DFT results

We ran r2SCAN+U on the (10-2) surface of Rb2Mn(SO4)2·6H2O (P21/c, No. 14) (top layer H, then H and H) and found that its local magnetic moment of the topmost Mn atoms is 4.26 Bohr magnetons.